First-principles data

hybrid DFT (HSE06) gives a native O interstitial in monoclinic ZnGaInO4 [P2/m, monoclinic] (Ga and Zn ordered in rows, charge -1, spin 1/2, about Cs symmetry, nucleus: In with 7 O at 2.17 to 2.36 Å, 3.94 Å from the atom with the most spin) (remark: this charge is never the stable one; the state is in doubt; the isotropic part lacks core polarization) a ¹¹⁵In HFC tensor principal value closest to zero of -77.6 MHz, an indium-115 hyperfine tensor eigenvalue with the second-largest absolute value of -83.4 MHz and a largest-magnitude principal component of the indium-115 hyperfine interaction of -84.7 MHz.
hybrid DFT (HSE06) gives an In vacancy in cubic In2O3 (charge 0, spin 1/2, on the In site with 6 O at a mean 2.19 Å, about C2 symmetry, nucleus: In with 6 O at 2.10 to 2.31 Å, 4.47 Å from the atom with the most spin, mean of 2 alike) (remark: the isotropic part lacks core polarization) a ¹¹⁵In HFC tensor principal value closest to zero of -1.98 MHz, an indium-115 hyperfine tensor eigenvalue with the second-largest absolute value of -2.32 MHz and a largest-magnitude principal component of the indium-115 hyperfine interaction of -2.49 MHz.
hybrid DFT (HSE06) gives an In vacancy in InP (charge 0, spin 1/2, about Cs symmetry, nucleus: In with 4 P at 2.56 to 2.57 Å, 4.36 Å from the atom with the most spin, mean of 2 alike) (remark: a lower, rearranged state exists; the state is in doubt; the isotropic part lacks core polarization) a ¹¹⁵In HFC tensor principal value closest to zero of 194 MHz, an indium-115 hyperfine tensor eigenvalue with the second-largest absolute value of 197 MHz and a largest-magnitude principal component of the indium-115 hyperfine interaction of 218 MHz.